Computed values

DFT (r2SCAN) predicts that rhombohedral O12OsSc6 (No. 148) has a volume of 11.3 Å³/atom. DFT (r2SCAN) predicts that triclinic N3SrW (No. 1) has a density of 7.25 g/cm³, an energy above competing phases of 51 meV/atom and a cohesive energy of 5.65 eV/atom.